Calculated properties

single Sb adatom at an A step (with a square microfacet) of Rh(111) | RPBE | step attachment energy at the ascending step edge, relative to the terrace (negative if bound to the step) -0.827 eV
a single Ta adatom at an A step (with a square microfacet) of Cu(111) | RPBE (remark: the adatom is metastable, as it's lower once it enters or rearranges the surface; functionals disagree on its spin) | step attachment energy at the ascending step edge, relative to the terrace (negative if bound to the step) -1.062 eV
single Sb adatom at an A step (with a square microfacet) of Pt(111) | RPBE | step attachment energy at the ascending step edge, relative to the terrace (negative if bound to the step) -0.615 eV